DFT results

Within CCSD(T)//ωB97X-D3(BJ), the electron-attachment-induced cleavage of vapor-phase SeOBr2 into neutral SeOBr and the atomic bromine anion (remark: not checked against measurements) is found to have a 0 K thermochemical threshold energy of -1.60 eV. the gas-phase dissociative electron attachment e⁻ + MeSO3H → SO2(OH) + CH3⁻ (parent molecule: methanesulfonic acid) was studied in CCSD(T)//ωB97X-D3(BJ) (remark: not checked against measurements), where its 0 K thermochemical threshold energy equals 3.27 eV. dissociative electron ionisation of isolated CF3CH2OCF2CHF2 (products: CHF2CF2OCH2, CF3⁺, 2 e⁻) (parent molecule: 1,1,2,2-tetrafluoroethyl 2,2,2-trifluoroethyl ether) was studied in PBE0-D3(BJ)//ωB97X-D3(BJ), where its 0 K thermochemical threshold energy equals 12.97 eV. Within CCSD(T)//ωB97X-D3(BJ), the gas-phase ion-pair formation e⁻ + Ga(acac) → Ga⁺ + acac⁻ + e⁻ (acac: acetylacetonato) (remark: not checked against measurements) is found to have a 0 K thermochemical threshold energy of 7.55 eV. Within r2SCAN-D4//ωB97X-D3(BJ), the gas-phase dissociative electron attachment e⁻ + GaCl2(NEt2) → GaCl2⁻ + NEt2 (remark: not checked against measurements) is found to have a 0 K thermochemical threshold energy of -0.07 eV. Within B2GP-PLYP-D3(BJ)//ωB97X-D3(BJ), the Cl⁻ + CoH⁺ ion-pair channel of gas-phase CoHCl under electron impact (remark: not checked against measurements) is found to have a 0 K thermochemical threshold energy of 8.45 eV. the gas-phase dissociative electron attachment e⁻ + BiPh2 → BiPh + Ph⁻ was studied in PBE0-D3(BJ)//ωB97X-D3(BJ) (remark: not checked against measurements), where its 0 K thermochemical threshold energy equals 1.29 eV. the electron-attachment-induced cleavage of vapor-phase AlI2 into neutral AlI and the atomic iodine anion was studied in CCSD(T)//ωB97X-D3(BJ) (remark: not checked against measurements), where its 0 K thermochemical threshold energy equals -1.36 eV. the electron-attachment-induced dissociation of C2H4 gas into the CH2⁻ anion and neutral CH2 (parent molecule: ethylene) was studied in r2SCAN-D4//ωB97X-D3(BJ) (remark: not checked against measurements), where its 0 K thermochemical threshold energy equals 6.36 eV. the gas-phase dissociative ionization e⁻ + LaCl2I → LaClI + Cl⁺ + 2 e⁻ was studied in r2SCAN-D4//ωB97X-D3(BJ) (remark: not checked against measurements), where its 0 K thermochemical threshold energy equals 18.28 eV. the gas-phase dissociative ionization e⁻ + AlMe2(NSi2H6) → AlMe2 + NSi2H6⁺ (rearranged) + 2 e⁻ was studied in ωB97M-V//ωB97X-D3(BJ) (remark: not checked against measurements), where its 0 K thermochemical threshold energy equals 10.78 eV. Within r2SCAN-D4//ωB97X-D3(BJ), electron-induced heterolytic cleavage of gas-phase Rh(OAc) into the Rh cation and the OAc anion (remark: not checked against measurements; an atom's spin-orbit lowering may be too small) is found to have a 0 K thermochemical threshold energy of 8.18 eV. the gas-phase electron-impact dissociative ionization IrH(PF3)3 + e⁻ → H⁺ + Ir(PF3)3 + 2e⁻ was studied in PBE0-D3(BJ)//ωB97X-D3(BJ) (remark: not checked against measurements), where its 0 K thermochemical threshold energy equals 17.04 eV. SeO(OH)⁻ formation by electron attachment to gas-phase SeO2(OH) with loss of a neutral oxygen atom was studied in PBE0-D3(BJ)//ωB97X-D3(BJ) (remark: not checked against measurements), where its 0 K thermochemical threshold energy equals 1.20 eV. the gas-phase dissociative electron attachment e⁻ + GeHMe3 → GeHMe2⁻ + CH3 was studied in PBE0-D3(BJ)//ωB97X-D3(BJ) (remark: not checked against measurements), where its 0 K thermochemical threshold energy equals 2.14 eV. Within ωB97M-V//ωB97X-D3(BJ), the gas-phase dissociative electron attachment e⁻ + Y(SMe)3 → Y(SMe)2⁻ (rearranged) + SMe (remark: not checked against measurements) is found to have a 0 K thermochemical threshold energy of 2.78 eV.